Simulation summary

Within r2SCAN, a freestanding (100) thin film (t = 2.87 nm) of NiSi2 in Fm-3m, no. 225 (21 atomic planes thick, silicon outermost on each side) is found to have a density of states at the Fermi level of 0.278 states/(eV atom).

Within LDA on PBEsol geometries, randomly distributed B interstitials in W in Im-3m, no. 229 (concentration of 3.0 per 100 host sites) is found to have a density of states at the Fermi level of 0.50 states/(eV atom).

Randomly distributed C interstitials in NiAl in Pm-3m, no. 221 (6.1 per 100 lattice sites, initial site selected by a machine-learning potential) was studied in PBEsol (remark: the interstitials may not be on their most stable site; many interstitials left their starting site), where its density of states at the Fermi level equals 0.36 states/(eV atom).

Within RPBE on rescaled r²SCAN geometries, a freestanding (100) thin film (t = 0.76 nm) of Rh in Fm-3m, no. 225 (4 ML thick) (remark: functionals differ widely on its moments) is found to have a density of states at the Fermi level of 2.03 states/(eV atom).

A free-standing 0.54 nm thick (111) film of RhSi in P213 (8 atomic layers, unlike faces with the top one Rh-terminated and cut 0.81 Å above the next Si layer) was studied in RPBE on rescaled r²SCAN geometries, where its density of states at the Fermi level equals 0.833 states/(eV atom).

A free-standing 1.11 nm thick (111) film of Ir in Fm-3m (5 atomic layers, with 7.8 F atoms/nm² adsorbed in an ordered layer on the top face) was studied in RPBE on rescaled r²SCAN geometries, where its density of states at the Fermi energy per conductor atom equals 1.21 states/(eV atom).

A free-standing 0.62 nm thick (100) film of Ag in Fm-3m (3 atomic layers) was studied in RPBE on rescaled r²SCAN geometries, where its density of states at the Fermi level equals 0.330 states/(eV atom).

Within PBEsol, randomly placed interstitial O atoms in CuAl2 in I4/mcm (11.9 per 100 lattice sites) (remark: a cell changed shape, which a film might not allow) is found to have a density of states at the Fermi level of 0.29 states/(eV atom).

Randomly distributed Mo vacancies in MoSi2 in I4/mmm, no. 139 (c = 5.8/100 per lattice site, or 17% relative to Mo sites only) was studied in PBEsol, where its density of states at the Fermi level equals 0.11 states/(eV atom).

Within PBEsol on rescaled r²SCAN geometries, a free-standing 3.01 nm thick (110) film of CoSi2 in Fm-3m (16 atomic layers) is found to have a density of states at the Fermi level of 0.387 states/(eV atom).

An unsupported nanowire of diameter 0.82 nm with its axis along [100], made of RuAl in Pm-3m, no. 221 (12 atoms/cell, cell formula Al6Ru6) was studied in r2SCAN (remark: magnetic here, unlike the bulk, perhaps spuriously; functionals differ widely on its moments), where its density of states at the Fermi level equals 0.483 states/(eV atom).

Randomly placed N vacancies in TaN in Fm-3m (5.8 per 100 lattice sites, or 12% of the N sites) was studied in r²SCAN on PBEsol geometries (remark: the perfect host distorts too), where its density of states at the Fermi level equals 0.31 states/(eV atom).

the amorphous phase of Mo3Al (melt-quench model) was studied in PBEsol (remark: a learned potential made the glass), where its density of states at the Fermi level equals 0.71 states/(eV atom) and its energy above the Pm-3n crystal equals 0.405 eV/atom.

Within RPBE on rescaled r²SCAN geometries, an unsupported nanowire of diameter 1.68 nm with its axis along [100], made of Cu in Fm-3m, no. 225 (69-atom repeat unit) is found to have a density of states at the Fermi level of 0.341 states/(eV atom).

Within r²SCAN on PBEsol geometries, silicon atoms randomly occupying titanium lattice sites in TiSi2 in Cmcm, no. 63 (c = 3.0/100 per lattice site, or 9% relative to Ti sites only) (remark: many defects may have changed form on relaxing) is found to have a density of states at the Fermi level of 0.28 states/(eV atom).

A freestanding (001) thin film (t = 1.18 nm) of NbAs in I41md, no. 109 (8-atomic-layer slab, asymmetric termination, ordered F adsorption on the Nb-terminated top side at a coverage of 8.3 × 10¹⁴ atoms/cm²) was studied in PBEsol + non-self-consistent spin-orbit coupling on rescaled r²SCAN geometries, where its density of states at the Fermi energy per conductor atom equals 0.518 states/(eV atom).